Calculated properties

r2SCAN run on M-fergusonite lutetium niobate, same cell size and shape as DyNbO4 finished: hole mass (harmonic mean over directions) = 1.801 m_e, shear modulus (Hill average) = 58.60 GPa, Young's modulus (Hill average) = 153.2 GPa, Poisson's ratio (Hill average) = 0.307, longitudinal speed of sound in a polycrystal = 5.330 km/s
PBEsol run on Zn3Mg3Se4Te2 [P3m1], same cell size and shape as Mg3Cd3Se4Te2 finished: hole mass (harmonic mean over directions) = 0.409 m_e, shear modulus (Hill average) = 18.02 GPa, Young's modulus (Hill average) = 45.03 GPa, elastic constant C11 = 56.14 GPa, elastic constant C12 = 17.72 GPa